First-principles data

When a 2D form of rhombohedral BiSbTe3 (R3m) (1-layer-thick film) is calculated with r2SCAN+D4 (remark: doubtful), the valence band maximum below the vacuum level is 5.26 eV. When the (111) surface of antifluorite Li2Se (Fm-3m) (6.9 Å film) is calculated with DFT-PBEsol, the conduction band minimum below the vacuum level is 1.47 eV. We ran DFT-PBEsol on the (100) tetragonal MnNaSb surface (P4/nmm) (t_film = 10.8 Å) (remark: not the ground state) and found that its N(E) within ~0.2 eV of E_F is 0.672 states/eV per atom, its DOS spin polarization near E_F is -14.02 % and its highest spin moment of any atom is 3.533 Bohr magnetons. We ran DFT-PBEsol on the (111) surface of NaTl-type LiCd (Fd-3m) (7.8 Å film) and found that its workfunction is 3.03 eV. When monoclinic SbGaSe2Te (Cm) is calculated with rev-vdW-DF2, the N(E) within ~0.2 eV of E_F is 0.185 states/eV per atom. When the (111) L12-ordered PtFe3 surface (t_film = 4.3 Å) is calculated with DFT-PBE, the mean nearest-neighbour distance is 2.601 Å, the extent of the slab's atomic coordinates along the surface normal is 2.142 Å and the shortest interatomic distance is 2.588 Å. We ran MS2 on a sheet of Ga3Te2Se (C2/m) (2 layers) and found that its conduction band minimum below the vacuum level is 3.69 eV. When Sb-site Sn (Sn(Sb)) (next to 3 Ge and 1 Hg) in rhombohedral HgGeSb2 (R3m) (substituted fraction x = 1/14) is calculated with DFT (LDA), the N(E) within ~0.4 eV of E_F is 0.335 states/eV per atom. We ran DFT-PBEsol on Ca-site Zn (Zn(Ca)) in tetragonal CaPd5Se (P4/mmm) (substituted fraction x = 1/4) and found that its substitution energy is 0.80 eV. When HfB2 (P-3m1) is calculated with DFT-r2SCAN, the N(E) within ~0.4 eV of E_F is 0.079 states/eV per atom. We ran PET-OMat-S (machine-learned potential) on C-site N (N(C)) in tetragonal Si5C (I-4m2) (substituted fraction x = 1/5) and found that its substitution energy is -0.49 eV. We ran SevenNet-0 (machine-learned potential) on monoclinic Al2Sc3N5 (C2/m) and found that its E_form is -1.59 eV atom⁻¹.